Simulation summary

Q: What does r2SCAN+rVV10 with HSE06 band edges give for interstitial Ti in AlSb (F-43m) (remark: a lower state may be missing)?
A: The lowest stable charge is 0.00 e.

Task: estimate the r2SCAN+rVV10 with HSE06 band edges result for cobalt at the tungsten position in 2H-tungsten disulfide (remark: this method missed its lab check).
Answer: lowest stable charge -2 e

Q: What does DD-RSH-CAM give for tantalum at the beryllium position in bromellite (beryllium oxide) (remark: a charge may not be stable)?
A: The lowest stable charge is -5 e.

Task: estimate the DD-RSH-CAM result for tungsten in an interstitial position in arsenic triselenide (As2Se3) (C2/m) (remark: a lower state may be missing; a charge may not be stable; a further charge may be stable; this method missed its lab check).
Answer: lowest stable charge -2 e

Task: estimate the DD-RSH-CAM result for titanium in an interstitial position in FeSi-type ruthenium monosilicide (remark: a lower state may be missing; a further charge may be stable; this method missed its lab check).
Answer: lowest stable charge 0.00 e

Q: What does HSE give for tin at the selenium position in gamma-indium monoselenide (R3m) (3a site, CN = 3 (In), d_avg = 2.65 Å) (remark: a further charge may be stable; a charge may not be stable)?
A: The lowest stable charge is -2 e.

Q: What does DD-RSH-CAM give for oxygen in an interstitial position in Al7BN8 (Cm) (ordered phase of the alloy) (remark: a lower state may be missing; this method missed its lab check)?
A: The lowest stable charge is -2 e.

Task: estimate the HSE result for In on Zr's site in HfZrO4 (Cmmm) (remark: a lower state may be missing; a further charge may be stable; not checked against measurements).
Answer: lowest stable charge -1 e

Q: What does r2SCAN with HSE06 band edges give for chromium at the aluminum position in ordered In0.125Al0.875N (Cm) (ordered-alloy cell, site 4b, N coordination number 4, mean interatomic distance to these N atoms 1.89 Å) (remark: this method missed its lab check)?
A: The lowest stable charge is -1 e.

Q: What does r2SCAN with HSE06 band edges give for Pt on Al's site in α-Al2O3 (R-3c) (remark: a further charge may be stable)?
A: The lowest stable charge is -3 e.

Task: estimate the HSE result for carbon in an interstitial position in α-quartz silica (P3221) (remark: a lower state may be missing; this method missed its lab check).
Answer: lowest stable charge -2 e

Task: estimate the r2SCAN with HSE06 band edges result for Ga on Te's site in alpha-TeO2 (P41212) (remark: a lower state may be missing; a further charge may be stable; the carriers may be the host's own; a charge may not be stable).
Answer: lowest stable charge -3 e

Task: estimate the r2SCAN+rVV10 with HSE06 band edges result for chromium in an interstitial position in ordered GeSe0.75S0.25 (P-1) (ordered phase of the alloy) (remark: a lower state may be missing; a further charge may be stable).
Answer: lowest stable charge 0.00 e

Task: estimate the r2SCAN+rVV10 with HSE06 band edges result for fluorine at the sulfur position in molybdenite (molybdenum disulfide) (P63/mmc) (remark: a charge may not be stable; this method missed its lab check).
Answer: lowest stable charge -1 e

Q: What does r2SCAN+rVV10 with HSE06 band edges give for germanium at the tungsten position in 2H-tungsten diselenide?
A: The lowest stable charge is -2 e.

Q: What does DD-RSH-CAM give for interstitial C in 2H-MoTe2 (P63/mmc) (remark: a lower state may be missing; this method missed its lab check)?
A: The lowest stable charge is 0.00 e.

Task: estimate the DD-RSH-CAM result for nitrogen in an interstitial position in cubic calcium fluoride (remark: a lower state may be missing; the guest may have taken a host atom's site; a further charge may be stable; this method missed its lab check).
Answer: lowest stable charge -3 e

Q: What does DD-RSH-CAM give for chlorine in an interstitial position in wurtzite cadmium selenide (P63mc) (remark: a lower state may be missing; a further charge may be stable; this method missed its lab check)?
A: The lowest stable charge is -1 e.

Task: estimate the r2SCAN+rVV10 with HSE06 band edges result for niobium at the germanium position in α-germanium telluride (R3m) (remark: this method missed its lab check).
Answer: lowest stable charge 0.00 e